{"formula": "Cd2AsCl", "sg": "R3m", "xc": "PET-MAD-S 1.6 (machine-learned potential)", "energy of formation [eV per atom]": -0.53}
{"formula": "Ga3AlO6", "sg": "Cm", "case": "S substituting for O (site 2 of 6), 1 in 18", "xc": "PBE+D3", "remark": "doubtful: it includes the strain energy of another functional's geometry", "substitution energy [eV]": 4.06}
{"formula": "Co2Cu2Al", "sg": "Imm2", "case": "(110) slab, 6.2 Å film", "xc": "PBEsol", "work function [eV]": 4.84}
{"formula": "ordered Hg0.5Cd0.5Se0.5Te0.5", "sg": "R3m", "xc": "Stillinger-Weber (force field)", "volume [Å³ per atom]": 30.7}
{"formula": "β-GaSe", "case": "sheet, 1 layer", "xc": "LDA", "mean electron mass [electron masses]": 0.15}
{"formula": "CoPtGeSi", "sg": "Pmc21", "xc": "r2SCAN", "energy of formation [eV per atom]": -0.44}
{"formula": "AgIn", "sg": "P3m1", "case": "(11-20) slab, 6.2 Å film", "xc": "LDA", "work function [eV]": 4.48}
{"formula": "Zn5CdS2Se4", "sg": "R3", "xc": "MACE-MPA-0 (machine-learned potential)", "shear modulus (Hill average) [GPa]": 24.11, "Young's modulus (Hill average) [GPa]": 63.27, "elastic constant C11 [GPa]": 90.21, "elastic constant C12 [GPa]": 44.03, "elastic constant C13 [GPa]": 33.11, "elastic constant C33 [GPa]": 104.9}
{"formula": "Mn2As", "case": "(100) film, about 7 Å thick, with Cu for the outermost Mn", "xc": "PW91", "net moment [μB per atom]": 1.32}
{"formula": "NbMoS2Se2", "sg": "P-6m2", "case": "neutral molybdenum-on-selenium antisite defect (Mo_Se), 24-atom cell", "xc": "rev-vdW-DF2", "density of states within about 0.4 eV of the Fermi level [states/eV per atom]": 0.463}
{"formula": "ZnAl", "sg": "R-3m", "case": "neutral vacant aluminum site (Va_Al), 50-atom cell", "xc": "LDA", "remark": "doubtful: the k-mesh, or the interpolation on it, may be too coarse", "density of states within about 0.4 eV of the Fermi level [states/eV per atom]": 0.327}
{"formula": "In2AlP2Sb", "sg": "Imm2", "case": "(010) slab, 10.7 Å film", "xc": "r2SCAN", "ionization potential [eV]": 4.81}
{"formula": "Hf3CN2", "sg": "C2/m", "xc": "PBE", "volume [Å³ per atom]": 12.0}
{"formula": "SnHfO3", "sg": "R-3", "case": "sheet, 2 layers", "xc": "LDA", "electron affinity [eV]": 2.71}
{"formula": "CoNiSi4", "sg": "R-3m", "case": "manganese-for-cobalt substitution (Mn_Co), 1 in 4", "xc": "MACE-MPA-0 (machine-learned potential)", "substitution energy [eV]": 0.89}
{"formula": "SnBiSbTe4", "sg": "R3m", "case": "sheet, 2 layers", "xc": "rev-vdW-DF2", "mean distance to the nearest neighbour [Å]": 3.098, "height between the outermost atoms [Å]": 25.14, "mean spacing of the layers [Å]": 13.95}
{"formula": "CuPt-ordered In0.5Ga0.5P", "sg": "R3m", "case": "(11-20) slab, 4.0 Å film", "xc": "LDA", "calculated smallest direct gap [eV]": 1.974, "experiment": "bulk In0.5Ga0.5P (CuPt-ordered, R3m): band gap = 1.8 eV (298 K, approximate, spontaneously ordered sample)"}
{"formula": "CuSnO2", "sg": "P4mm", "case": "sheet, 2 layers", "xc": "PBE+D3(BJ)", "remark": "doubtful", "cleavage energy [J/m²]": 0.39}
{"formula": "BiTeCl", "sg": "P6_3mc", "case": "sheet, 1 layer", "xc": "HSEsol", "remark": "doubtful", "ionization potential [eV]": 7.41}
{"formula": "ordered W0.25Mo0.75SSe", "sg": "P3m1", "case": "neutral vacant molybdenum site (Va_Mo) (next to 3 S and 3 Se), 36-atom cell", "xc": "GFN1-xTB (tight binding)", "remark": "doubtful: it relaxed to a cell whose proportions differ from the given one's by over 8%", "calculated gap between filled and empty levels [eV]": 0.000}
{"formula": "LiBiO3", "sg": "R-3", "xc": "LDA", "energy of formation [eV per atom]": -1.50}
{"formula": "PbBi2Se4", "sg": "R-3m", "xc": "rev-vdW-DF2", "hole mass (harmonic mean over directions) [m_e]": 0.178}
{"formula": "ordered GaP0.5As0.5", "sg": "P3m1", "xc": "PBE", "volume [Å³ per atom]": 22.2}
{"formula": "GdYSb2", "sg": "R-3m", "xc": "PBE", "lattice constant a [Å]": 4.411, "lattice constant c [Å]": 21.61}